DFT results

crystal  space group  functional  result
Ti3Al(0001) (P6_3/mmc) on WC(10-10) (P-6m2), lattice match 3  -  r2SCAN+rVV10  ideal work of separation (W_sep) 5.84 J m-2; shortest interatomic distance across the interface 1.97 Å; contact potential difference V_CPD -1.08 eV
MgS2Zn  No. 122  DFT-r2SCAN  shear modulus of elasticity 27 GPa; Young's modulus E 71 GPa
K3Bi(0001) (P6_3/mmc) deposited on Sr2Ge(100) (Pnma)  -  r2SCAN+rVV10 with HSE06 band edges  VBO (K3Bi relative to Sr2Ge) -0.537 eV; CBO (K3Bi relative to Sr2Ge) -1.15 eV
Fm-3m CaS(100) on Fm-3m SrO(100)  -  r2SCAN+rVV10 with HSE06 band edges  VBO (CaS relative to SrO) 0.380 eV; CBO (CaS relative to SrO) -0.999 eV